Calculated properties

Within rev-vdW-DF2, the surface reaction MoO2(CH3)F_ads → MoO2F_ads + CH3_ads over Mo(110) is found to have a breaking Mo-C bond distance at the TS of 3.04 Å, a TS imaginary mode frequency with a frozen slab (absolute value) of 204 cm⁻¹, a q_ads(TS), net Bader charge of -2.16 e and an E_ZPE(TS) − E_ZPE(IS) of -0.03 eV.